Simulation summary

## RbCuNiF6 (space group No. 216)
r2SCAN results
magnetic moment: 0.00 μB per atom

## Li2BeGeO4 (space group No. 82)
r2SCAN results
formation energy: -2.35 eV per atom